r²SCAN run on tetragonal Ba4V2O8Te(1 1 2) surface in I-42d (remark: perhaps lowered by a distortion) finished: surface energy = 0.54 J/m2
r²SCAN run on monoclinic CoOsSiP7(1 0 1) surface in Pc, no spin (remark: may be polar) finished: surface energy = 1.32 J/m2
r²SCAN run on C11b NbSi2(1 0 3) surface finished: surface energy = 1.82 J/m2
r²SCAN run on monoclinic CaNiGe(2 0 -1) surface in P2_1/c, no spin finished: surface energy = 0.95 J/m2